Pt5SnP (P4/mmm), r2SCAN structure by HSE06 (remark: the lattice has imaginary phonons at 295 K in one or more functionals) → resistivity–mean free path product for transport along a, constant-λ approximation 20.4 ×10⁻¹⁶ Ω m², product of bulk resistivity and electron mean free path for current along c, with constant mean free path 14.0 ×10⁻¹⁶ Ω m², ρ×λ figure of merit (constant mean free path, from the isotropic average of the conductivity tensor) 17.7 ×10⁻¹⁶ Ω m²
polar orthorhombic (Pca21) HfO2, (111) film at 0% biaxial strain, single domain, axis 1 the long one and 3 along the polarization as counted from fluorite by r2SCAN (remark: not checked against measurements) → piezoelectric coefficient e33 -1.28 C m⁻², piezoelectric coefficient e31 -1.81 C m⁻², piezoelectric coefficient e32 -1.45 C m⁻², piezoelectric coefficient e15 -0.29 C m⁻², piezoelectric coefficient e24 0.63 C m⁻²
Li2AuTl (F-43m), r2SCAN structure by r2SCAN with spin–orbit coupling (remark: the lattice has imaginary phonons at 295 K in one or more functionals) → Fermi velocity averaged over the Fermi surface 10.6 ×10⁵ m/s
wurtzite ZnO (P63mc), Ag on Zn's site, net spin 2 μB at charge +1 and 1 μB at charge 0 by HSE06 (remark: such barriers missed their lab check, and real ones can be far lower) → Marcus barrier for electron capture in charge state +1 1.35 eV, height of the crossing point above the initial-state minimum in the configuration coordinate diagram, hole capture at q = 0 0.03 eV, Eb (Marcus), hole capture, q = 0 0.03 eV
amorphous Ta2O5 with 4.7 OH per 100 Å² of surface, reaction O-H* + HfCp(OMe)3 → O-Hf(OMe)3* + CpH (HfCp(OMe)3 = (cyclopentadienyl)trimethoxohafnium), 1.27 nm² cell by optB88-vdW//r2SCAN+rVV10 (remark: r2SCAN+rVV10 missed its lab check on barriers; includes a rearrangement of the surface; one patch of a glass that a learned potential made; the slab has a lower form) → Ea from the adsorbed state 0.74 eV
HBr adsorbed on Si(110), with one H on each top Si atom, coverage 0.80 per nm², intact by HSE06-D3//r2SCAN+rVV10 (remark: not checked against measurements) → adsorption energy, negative when adsorption is favourable -0.20 eV
reaction RhF(CO)2(g) → RhF(CO)(g) + CO(g) by ωB97M-V//ωB97X-D3(BJ) (remark: not checked against measurements; a ground state's spin is unsure) → energy required to break the bond at T = 0 K 1.64 eV
disilicon dinitride oxide (Cmc21), Si vacancy complexed with the N vacancy, in its lowest form at each charge by HSE06 (remark: the supercell may bias an open shell's anisotropy; not checked against measurements) → lowest principal value of the force dipole tensor at defect charge q = +1, Fermi level at the top of the valence band (positive when it dilates the crystal) -43.1 eV, P2 (principal elastic dipole components ordered P1 ≤ P2 ≤ P3, positive = expansive), q = +1, EF = E_VBM -6.0 eV, highest principal component of the elastic dipole tensor, P_max (charge state +1, Fermi level at the valence band maximum, positive for expansion of the host) 3.9 eV
tungstenite (tungsten disulphide) (P63/mmc), Mg-for-W substitution by HSE06 → r_min(Mg–S), charge state q = 0 2.47 angstrom, displacement of Mg from the lattice site in charge state 0 0.02 angstrom, r_min(Mg–S), charge state q = -1 2.47 angstrom, displacement of Mg from the lattice site in charge state -1 0.03 angstrom
α-cristobalite SiO2 (101) with silanol number αOH = 4.9 nm⁻² (single silanols), N atom (in C9H16HfN2; bonded to 2 C and Hf) of the adsorbed product of the step O-Hf(C5H5)(NMe2)2* + H → O-Hf(C5H5)(NMe2)(NMeCH2)* + H2 (earlier: HfCp(NMe2)3 binds at O-H and loses NMe2 as HNMe2), coverage 0.61 per nm² by r2SCAN on r2SCAN+rVV10 geometries (remark: the product may have lower forms) → Bader charge on N in the ground state -1.35 e, Bader charge on core-ionised N, counting the hole's positive charge -1.24 e, screening electrons gained by the adsorbate with the core hole (Bader count, which overstates charge transfer) 0.11
a-InGaZnO (In:Ga:Zn = 2:1:3), Ga atom (bonded to 4 O; 3.16 Å from the defect) at interstitial H (charge -1; as H on metal; nearest metals Zn at 1.6 Å, Zn at 1.9 Å, Zn at 2.8 Å, Zn at 3.0 Å and In at 3.1 Å) by r2SCAN (remark: such values missed their lab check; a learned potential made the glass; the structure isn't a minimum in HSE06; usually not the lowest form at this charge; the sign means little, as η is near 1) → nuclear quadrupole coupling constant C_Q of ⁷¹Ga -6.5 MHz, quadrupolar asymmetry 0.97
amorphous Al2O3 with 7.2 OH per 100 Å² of surface, reaction O-H* + MoO2Cl2 → O-MoO2Cl* + HCl at a full inhibitor layer of butyltrihydroxysilane (bound by Si(nBu)(OH)3 + OH* → SiC4H11O3* + H2O; 3.6 per nm²), 1.11 nm² cell by optB88-vdW//r2SCAN+rVV10 (remark: not checked against measurements; one patch of a glass that a learned potential made; the separated products may be too high; the slab has a lower form) → ΔE, separated reactants → separated products 0.02 eV